compound; symmetry; case; method; result
LaRhSi2; Cmcm; +2% uniaxial strain along [010]; r²SCAN; "longest distance from Si to its first shell of neighbours 2.503 Å; mean transverse strain -0.656 %"
cubic MnF3; Pm-3m; no spin; GGA-PBEsol; calculated band gap 0.0 eV
CsRbNiF5; Imm2; -; HSE; magnetic moment 0.1 μB per atom
orthorhombic AlGa2ScN4; Pmm2; -; r2SCAN+rVV10; median energy of the optical transitions 7.097 eV